{"compound": "monoclinic P21/c HfO2 co-doped with Y (3.12%) and P (3.12%) on the cation sublattice", "system": "fully relaxed, single Hf30YPO64 SQS", "method": "HSE06 on r²SCAN+rVV10 geometries", "remark": "not checked against measurements", "theoretical energy band gap (counting any defect levels) [eV]": 5.80}
{"compound": "beta-gallium sesquioxide", "system": "C_O-S_O, charge +1, spin 1/2, on the O site with 3 Ga at a mean 1.91 Å and the O site with 3 Ga at a mean 1.91 Å, about C1 symmetry, nucleus: S with 1 C at 1.75 Å and 2 Ga at 2.23 to 2.35 Å, part of the defect, 1.75 Å from the atom with the most spin", "method": "PBEsol on HSE06 geometries", "remark": "this charge is never the stable one", "³³S quadrupolar coupling constant CQ [MHz]": -20.3, "atomic spin population (Voronoi partitioning) [electrons]": 0.138}